r²SCAN+rVV10 gives monoclinic strontium zinc tin nitride Sr2ZnSnN (P21/m, monoclinic) an electrons per atom (filled shells, Zn 3d) of 9.9, a band centre from the Fermi level (filled shells, Zn 3d) of -6.94 eV, an electrons per atom (filled shells, Sn 5s) of 1.7, a band centre from the Fermi level (filled shells, Sn 5s) of -6.61 eV, an electrons per atom (filled shells, Sn 5p) of 3.8 and a band centre from the Fermi level (filled shells, Sn 5p) of -1.13 eV.
r2SCAN predicts that cubic MgNiIrSn intermetallic (F-43m, cubic) has a mean Bader charge (Mg) of 1.62 e, a mean Bader charge (Ni) of -0.36 e, a mean Bader charge (Ir) of -1.78 e and a mean Bader charge (Sn) of 0.52 e.
r2SCAN gives RuN2 (Pnnm) an absorption of a small sphere in water (400 to 700 nm) of 15 μm²/μm³ and an absorption of a small sphere in water (700 to 1350 nm) of 4.7 μm²/μm³.
r2SCAN gives Ca2NpO5 (Cmcm) a volume of 16 Å³ per atom.
r2SCAN gives monoclinic Ca3LaIr2 intermetallic (C2/m, monoclinic) an elastic constant (C11) of 59.6 GPa, an elastic constant (C12) of 44.1 GPa, an elastic constant (C13) of 35.0 GPa, an elastic constant (C22) of 80.9 GPa, an elastic constant (C23) of 43.2 GPa and an elastic constant (C33) of 76.5 GPa.
r²SCAN+rVV10 gives orthorhombic potassium palladium phosphide K2PdP2 (Cmcm, orthorhombic) an elastic constant (C11) of 49.1 GPa, an elastic constant (C12) of 18.7 GPa, an elastic constant (C13) of 7.2 GPa, an elastic constant (C22) of 39.1 GPa, an elastic constant (C23) of 25.7 GPa and an elastic constant (C33) of 62.4 GPa.
r2SCAN gives Ti2PdAl3 (P63/mmc) a resistivity times mean free path along worst axis of 28.2 ×10⁻¹⁶ Ω m² and a spin polarisation of current of -10 %.
r²SCAN shifted to the HSE06 gap gives K2NaLiS2 (Ibam) a refractive index at long wavelengths of 1.86, an electronic permittivity of 3.45, a refractive index at 589 nm of 1.92, a birefringence at long wavelengths of 0.020, a birefringence at 589 nm of 0.024 and a Abbe number of 19.
r2SCAN gives trigonal zinc platinum selenide ZnPt2Se3 (P-3m1, trigonal) an absorption of a small sphere in water (400 to 700 nm) of 12 μm²/μm³ and an absorption of a small sphere in water (700 to 1350 nm) of 5.2 μm²/μm³.
r2SCAN gives orthorhombic calcium magnesium sulfide CaMgS2 (Cmcm, orthorhombic) a nearest neighbours (Mg–S) of 2.41 Å and a nearest neighbours (Ca–S) of 2.70 Å.
r2SCAN gives CaIrAuGa2 (P4/nmm) a states at the Fermi level per eV per atom of its element (Ca 3d) of 0.32, a states at the Fermi level per eV per atom of its element (Ir 5d) of 0.50, a states at the Fermi level per eV per atom of its element (Au 5d) of 0.12, a states at the Fermi level per eV per atom of its element (Ga 4s) of 0.084 and a states at the Fermi level per eV per atom of its element (Ga 4p) of 0.44.
r²SCAN+U+rVV10 predicts that triclinic potassium indium vanadium bromide K2InVBr6 (P-1, triclinic) has a distance to the next valence band of its spin of 0.17 eV.
r²SCAN+rVV10 predicts that orthorhombic cesium magnesium zinc antimonide Cs2MgZnSb2 (Ibam, orthorhombic) has a mean Bader charge (Cs) of 0.68 e, a mean Bader charge (Mg) of 1.54 e, a mean Bader charge (Zn) of 0.33 e and a mean Bader charge (Sb) of -1.61 e.
r2SCAN gives tetragonal lanthanum iridium platinum germanide La2Ir3PtGe4 (P-4m2, tetragonal) a nearest neighbours (Ir–Ge) of 2.45 Å, a nearest neighbours (Pt–Ge) of 2.55 Å and a nearest neighbours (La–Ir) of 3.25 Å.
r²SCAN+rVV10 gives tetragonal lanthanum bismuth selenide La4BiSe3 (I4/mmm, tetragonal) a plasma frequency of 4.27 eV, a rms Fermi velocity of 6.21 ×10⁵ m/s, a resistivity times mean free path of 17.3 ×10⁻¹⁶ Ω m², a lowest plasma frequency of 3.85 eV, a highest plasma frequency of 4.47 eV and a resistivity times mean free path along best axis of 16.2 ×10⁻¹⁶ Ω m².
r2SCAN gives trigonal hafnium zirconium tin nitride HfZr3Sn2N2 (P3m1, trigonal) (remark: metallic, and in good metals electrons carry most of the heat) an electronic thermal conductivity by Wiedemann Franz at 300 K of 36 W/(m K), a bulk over shear modulus of 1.89, a longitudinal sound speed of 5.44 km/s, a transverse sound speed of 3.03 km/s, a mean sound speed of 3.37 km/s, a Debye temperature of 390 K and a minimum lattice thermal conductivity of 0.96 W/(m K).